First-principles data

Calculations on Na2LiAlH6 [Fm-3m] with the RPA on a reaction (on r2SCAN's orbitals) yield a RPA H2 removal energy averaged over the entire H2 content of 0.94 eV per molecule.

With the RPA on a reaction (on r2SCAN's orbitals, with some energies from r2SCAN), we obtain for K2NiH5 [P4/mmm] (reaction: emptying_H2) (remark: from its rivals) a RPA H2 removal energy averaged over the entire H2 content of 0.64 eV per molecule.

Calculations on trigonal H9Ni2Sr3 [P-3m1] with the RPA on a reaction (on r2SCAN's orbitals, with some energies from r2SCAN) (remark: from its rivals) yield a RPA H2 removal energy averaged over the entire H2 content of 1.31 eV per molecule.